Simulation summary

amorphous HfO2 with 6.7 OH/nm² after O-H* + Ru(dmpd)2 → O-Ru(dmpd)* + Hdmpd, H2 adsorbed, surface cell area 1.19 nm² by r2SCAN+rVV10 (remark: not checked against measurements; one patch of a glass that a learned potential made; the precursor's own reaction is doubtful) -> energy change on adsorption of the intact molecule (negative if bound) -0.40 eV
TiN(100) (clean surface), dicarbonyl(cyclopentadienyl)(ethyl)ruthenium adsorbed on a full inhibitor layer of bis(dimethylamino)dimethylsilane (bound by SiMe2(NMe2)2 → SiC4H12N* + C2H6N*; 1.1 per nm²), surface cell area 1.78 nm² by rev-vdW-DF2//r2SCAN+rVV10 (remark: not checked against measurements; its electronic state is in doubt) -> energy change on adsorption of the intact molecule (negative if bound) -0.66 eV